Task: estimate the optPBE-vdW result for Rh3AsP (I2_12_12_1) (remark: doubtful: the cell and its end members may not have kept one structure).
Answer: formation energy referenced to the P-4m2 phases of Rh3P2 and Rh3As2 1.314 meV per atom